DFT results

* GaAl2PAs2 in Immm, (001) surface, 11.3 Å film: LDA work function Φ 4.84 eV
* IrNb2Si2(100) slab in P4/mbm, 6.1 Å film: r2SCAN work function Φ 4.51 eV
* Hg3Y(0001) slab in P63/mmc, 9.7 Å film: r2SCAN work function Φ 3.94 eV
* CoMn3(100) slab in I4/mmm, 3.5 Å film: PBEsol work function Φ 3.89 eV
* CuY5Te4(110) slab in I4/m, 20.1 Å film: vdW-DF3-opt1 work function Φ 3.67 eV
* ScRhPtSn in I-4m2, (100) surface, 6.3 Å film: r2SCAN work function Φ 3.99 eV
* NiRhLaSi2(100) slab in I-4m2, 8.1 Å film: PBEsol work function Φ 4.01 eV
* Pt4RhV5(101) slab in P4/mmm, 10.6 Å film: HSE06 work function Φ 4.44 eV
* Sn2ZnY, slab cut parallel to the (100) plane, about 9 Å thick, with Ge for the outermost Sn: r2SCAN work function Φ 3.89 eV
* Ru7Nb6(10-11) slab in R-3m, 13.1 Å film: HSE06 work function Φ 4.03 eV
* Ru3Nb2Ti(10-10) slab in P-3m1, 3.8 Å film: r2SCAN work function Φ 3.93 eV
* Ti2CuAl3 in P63/mmc, (10-10) surface, 8.9 Å film: r2SCAN work function Φ 4.12 eV
* AlAgZr(11-20) slab in P63/mmc, 6.8 Å film: HSE06 work function Φ 4.44 eV
* Ir2CaB2, slab cut parallel to the (010) plane, about 9 Å thick, with Mg for the outermost Ca: PBEsol work function Φ 5.05 eV
* Mn2YPN(100) slab in Cmcm, 5.4 Å film: HSE12s (remark: doubtful: this k-mesh is coarse for a metal) work function Φ 3.46 eV
* marcasite-type NiSe2 in Pnnm, (100) surface, 7.3 Å film: HSE06 work function Φ 5.06 eV